Computed values

Q: What does PBEsol give for the neutral iridium vacancy in cubic ZrIrCo$_{4}$ (F$\bar{4}$3m, cubic) (cell size N$_{atoms}$ = 24)?
A: The density of states N(E) averaged over approximately E$_{F}$ ± 0.4 eV is 1.306 states/eV per atom, the electron spin polarization in an energy window around E$_{F}$ is -50.21 %, the cell spin magnetic moment is 22.61 μ_B and the max. atomic spin moment m$_{s}$ is 1.489 μ_B.

Task: estimate the HSE06 result for titanium replacing molybdenum in Chevrel-phase Mo$_{6}$BiSe$_{8}$ (sublattice concentration 1/12) (remark: doubtful: the cells may differ in a second way, such as a distortion that only some of them made, so their differences needn't come from the stated change).
Answer: density of states N(E) averaged over approximately E$_{F}$ ± 0.4 eV 0.114 states/eV per atom

Task: estimate the PBEsol result for antimony replacing phosphorus in triclinic Sc$_{6}$P$_{2}$S$_{3}$O (P$\bar{1}$, triclinic) (sublattice concentration 1/6) (remark: doubtful: the average over energy may be far from the value at the Fermi level itself, and can even change the other way).
Answer: density of states N(E) averaged over approximately E$_{F}$ ± 0.4 eV 0.398 states/eV per atom

Q: What does PBEsol give for tetragonal CoPd$_{3}$ (I4/mmm, tetragonal)?
A: The density of states N(E) averaged over approximately E$_{F}$ ± 0.4 eV is 1.292 states/eV per atom, the electron spin polarization in an energy window around E$_{F}$ is -51.00 % and the max. atomic spin moment m$_{s}$ is 2.084 μ_B.
Experiment gives CoPd3 (phase not stated) an ordered moment of 1.92 μB (for Co, neutron diffraction).

Task: estimate the TASK result for neutral lithium at an interstitial site in trigonal Si$_{5}$C$_{3}$ (P3m1, trigonal) (cell size N$_{atoms}$ = 32).
Answer: density of states N(E) averaged over approximately E$_{F}$ ± 0.4 eV 0.105 states/eV per atom

Task: estimate the r²SCAN result for a neutral niobium interstitial in trigonal Fr$_{2}$NbF$_{6}$ (P$\bar{3}$m1, trigonal) (cell size N$_{atoms}$ = 27).
Answer: density of states N(E) averaged over approximately E$_{F}$ ± 0.4 eV 0.632 states/eV per atom

Task: estimate the HSE06 result for aluminum replacing indium in trigonal La$_{3}$RhIn$_{3}$Si$_{2}$ (P31m, trigonal) (sublattice concentration 1/9).
Answer: density of states N(E) averaged over approximately E$_{F}$ ± 0.4 eV 0.286 states/eV per atom

Q: What does LDA give for Ru2GeSn (P4/mmm)?
A: The density of states N(E) averaged over approximately E$_{F}$ ± 0.4 eV is 0.337 states/eV per atom.

Q: What does MS1 give for a neutral Al-on-Mo antisite (14-fold site) in TiNb2Mo4Al (R-3m) (32-atom cell)?
A: The density of states N(E) averaged over approximately E$_{F}$ ± 0.4 eV is 0.950 states/eV per atom.

Q: What does r2SCAN+D3(BJ) give for Sb substituting for S in AsS (C2/m) (1 in 24)?
A: The density of states N(E) averaged over approximately E$_{F}$ ± 0.4 eV is 0.082 states/eV per atom.

Q: What does MS1 give for orthorhombic ordered Pt$_{5}$Zn$_{0.5}$Hg$_{0.5}$Al$_{2}$ (Immm, orthorhombic)?
A: The density of states N(E) averaged over approximately E$_{F}$ ± 0.4 eV is 0.206 states/eV per atom.

Q: What does r²SCAN give for Ni3Au2CuSn6 (P-31m)?
A: The density of states N(E) averaged over approximately E$_{F}$ ± 0.4 eV is 0.410 states/eV per atom.

Task: estimate the HSE06 result for gallium replacing ruthenium in hexagonal Ru$_{2}$B$_{3}$ (P6$_{3}$/mmc, hexagonal) (doped with 25% gallium).
Answer: density of states N(E) averaged over approximately E$_{F}$ ± 0.4 eV 0.324 states/eV per atom

Task: estimate the PBEsol result for germanium replacing manganese in τ-manganese aluminum (sublattice concentration 1/16).
Answer: density of states N(E) averaged over approximately E$_{F}$ ± 0.4 eV 0.597 states/eV per atom, electron spin polarization in an energy window around E$_{F}$ -35.22 %, cell spin magnetic moment 33.34 μ_B and max. atomic spin moment m$_{s}$ 2.334 μ_B

Q: What does PBEsol give for tetragonal Pt$_{4}$Pd$_{3}$Al (I4/mmm, tetragonal)?
A: The density of states N(E) averaged over approximately E$_{F}$ ± 0.4 eV is 0.943 states/eV per atom.

Q: What does PBEsol give for neutral boron at an interstitial site in monoclinic Ti$_{11}$Sb$_{5}$ (C2, monoclinic) (cell size N$_{atoms}$ = 32)?
A: The density of states N(E) averaged over approximately E$_{F}$ ± 0.4 eV is 0.990 states/eV per atom.

Task: estimate the r²SCAN result for orthorhombic PtNiCuRu (Imm2, orthorhombic) (remark: doubtful).
Answer: density of states N(E) averaged over approximately E$_{F}$ ± 0.4 eV 1.304 states/eV per atom

Q: What does r2SCAN+D3(BJ) give for orthorhombic copper germanium sulphide (Imm2, orthorhombic)?
A: The density of states N(E) averaged over approximately E$_{F}$ ± 0.4 eV is 0.098 states/eV per atom.

Task: estimate the GAM result for the neutral nitrogen vacancy (4-fold site) in tetragonal Hf$_{4}$N$_{5}$ (I4/m, tetragonal) (cell size N$_{atoms}$ = 36).
Answer: density of states N(E) averaged over approximately E$_{F}$ ± 0.4 eV 0.248 states/eV per atom

Q: What does PBEsol give for a neutral iridium interstitial in trigonal YZrIr (P31m, trigonal) (cell size N$_{atoms}$ = 27)?
A: The density of states N(E) averaged over approximately E$_{F}$ ± 0.4 eV is 0.916 states/eV per atom.

Q: What does r²SCAN give for Ag substituting for Au (next to 12 Pd) in Pd8Au3 (C2/m) (1 in 9)?
A: The density of states N(E) averaged over approximately E$_{F}$ ± 0.4 eV is 1.341 states/eV per atom.

Q: What does r2SCAN+SOC give for neutral antisite magnesium on the gold sublattice in rhombohedral BaMgAuZn (R3m, rhombohedral) (cell size N$_{atoms}$ = 32)?
A: The density of states N(E) averaged over approximately E$_{F}$ ± 0.4 eV is 0.574 states/eV per atom.

Task: estimate the PBEsol result for monoclinic WInO$_{4}$ (P2$_{1}$/c, monoclinic).
Answer: density of states N(E) averaged over approximately E$_{F}$ ± 0.4 eV 0.397 states/eV per atom

Task: estimate the OFR2 result for trigonal Hf$_{9}$Ta$_{2}$NbO$_{3}$ (P$\bar{3}$m1, trigonal).
Answer: density of states N(E) averaged over approximately E$_{F}$ ± 0.4 eV 0.607 states/eV per atom

Q: What does r²SCAN give for zinc replacing iridium (8-fold site) in tetragonal Ir$_{2}$PtNiAl$_{4}$ (P4mm, tetragonal) (sublattice concentration 1/8)?
A: The density of states N(E) averaged over approximately E$_{F}$ ± 0.4 eV is 0.288 states/eV per atom.

Task: estimate the HSEsol result for Sc substituting for Y (17-fold site) in YSi3 (I4/mmm) (1 in 8).
Answer: density of states N(E) averaged over approximately E$_{F}$ ± 0.4 eV 0.306 states/eV per atom

Task: estimate the PBEsol result for the neutral carbon vacancy (site 4 of 5) in rhombohedral HfNb$_{3}$WC$_{5}$ (R3m, rhombohedral) (cell size N$_{atoms}$ = 40).
Answer: density of states N(E) averaged over approximately E$_{F}$ ± 0.4 eV 0.336 states/eV per atom

Q: What does r²SCAN give for neutral antisite palladium on the vanadium sublattice in tetragonal VPd$_{5}$Au$_{2}$ (I4/mmm, tetragonal) (cell size N$_{atoms}$ = 32) (remark: doubtful: a missing or small moment may come from starting with too little spin, or none)?
A: The density of states N(E) averaged over approximately E$_{F}$ ± 0.4 eV is 0.814 states/eV per atom.

Task: estimate the PBEsol+SOC result for monoclinic Ga$_{8}$Al$_{3}$ (C2/m, monoclinic).
Answer: density of states N(E) averaged over approximately E$_{F}$ ± 0.4 eV 0.371 states/eV per atom

Q: What does AM05 give for Au substituting for Ag in Ni4AgIn (F-43m) (1 in 4) (remark: not the ground state; doubtful)?
A: The density of states N(E) averaged over approximately E$_{F}$ ± 0.4 eV is 1.090 states/eV per atom.

Q: What does r2SCAN+D3(BJ)-ATM give for indium replacing silver in tetragonal LaPd$_{4}$Ag$_{2}$ (I4/mmm, tetragonal) (sublattice concentration 1/8)?
A: The density of states N(E) averaged over approximately E$_{F}$ ± 0.4 eV is 0.353 states/eV per atom.

Q: What does HSE06 give for indium replacing zinc in trigonal Mg$_{3}$Y$_{3}$AgCuZn (P3, trigonal) (sublattice concentration 1/6)?
A: The density of states N(E) averaged over approximately E$_{F}$ ± 0.4 eV is 0.665 states/eV per atom.